formula  system  theory  remark  Mo 3d5/2 binding energy shift referenced to Mo bonded to 6 C in gaseous molybdenum hexacarbonyl [eV]  final-state (screening) part of the Mo 3d5/2 shift (relative to Mo bonded to 6 C in gaseous hexacarbonylmolybdenum) [eV]
clean (100) surface of silicon with p(2×2) ordering of buckled dimers  Mo atom (bonded to 5 Cl) of intact adsorbed MoCl5, surface coverage 0.85 nm⁻²  r2SCAN ΔSCF on r2SCAN+rVV10 geometries  not checked against measurements; may be in another magnetic state; at best metastable, as a reacted form is lower; less sure, as electrons probably drifted into a level that the hole pulls down; about the mean of a spin-split line; less sure for a transition metal in a compound  -0.88  -3.06